Calculated properties

Compound	System	Functional	Remark	p-type Schottky barrier with polarisation pointing towards the interface [eV]
a shorted capacitor of polar (Pca21) HfO2 (001) between N-ended TaN(111) electrodes	8 cation planes thick, rock-salt TaN strained to fit the film, abrupt single-domain model, polarization counted from cubic fluorite	TASK on r²SCAN+rVV10 geometries	the same calculation in HSE06 missed its lab check; an electrode reconstructed	1.80